With BLYP, we obtain for PdAu6In2 (C2/m, No. 12) (remark: doubtful: it includes the strain energy of another functional's geometry) a formation energy from the elements of -0.04 eV per atom. With BEEF-vdW, we obtain for PtCu3Al6 (P3m1, No. 156) (+1.2% biaxial strain in the (0001) plane) a D(E) averaged from about 0.2 eV below to about 0.2 eV above EF of 0.309 states/eV per atom, a strain energy Es of 3.081 meV/atom and a ⟨σ∥⟩ (tension positive) of 2.570 GPa. Calculations on Cs2Cd2SbBi (P4mm, No. 99) with PET-OMAD-S (machine-learned potential) yield a formation energy from the elements of -0.39 eV per atom. Calculations on PdCu3Au (Cm, No. 8) with GGA-PBEsol yield a D(E) averaged from about 0.2 eV below to about 0.2 eV above EF of 0.326 states/eV per atom. Calculations on Sc5BiSe4 (Immm) (-0.5% biaxial strain in the (001) plane) with r²SCAN yield a D(E) averaged from about 0.2 eV below to about 0.2 eV above EF of 0.561 states/eV per atom, a strain energy Es of 0.474 meV/atom and a ⟨σ∥⟩ (tension positive) of -0.747 GPa. With PET-OMat-S (machine-learned potential), we obtain for Nb4Mo3Ir2 (P-3m1, No. 164) a compression modulus of 229 GPa. Calculations on Ag4In4Se5S3 (P1, No. 1) with r²SCAN yield a computed direct gap Eg,dir of 0.689 eV. Calculations on Sr2RuAgZn6 (C2/m, No. 12) with PET-MAD-S 1.6 (machine-learned potential) yield a formation energy from the elements of -0.16 eV per atom.